Simulation summary

compound; case; method; remark; ΔE_B(Zn 1s, initial state) with respect to the pristine-film Zn average [eV]; ΔE_B(Zn 1s, initial state) with respect to the same site in the defect-free cell [eV]
amorphous mixed oxide of indium, gallium and zinc in the atomic proportions 2:1:1; "Zn atom (bonded to 4 O; 3.07 Å from the defect) at interstitial H (charge -1; as a hydroxyl; nearest metals Zn at 2.5 Å, Ga at 2.8 Å, In at 2.8 Å, In at 3.0 Å and In at 3.0 Å)"; DFT-r2SCAN; "not checked against measurements; a learned potential made the glass; it may ionize in a larger cell; metals trap two of the electrons, and in HSE06 such forms are almost never as stable as charge +1; without the cell's charged background, about 0.2 eV higher per unit of positive charge; with the core hole its sign may differ"; 0.13; -0.06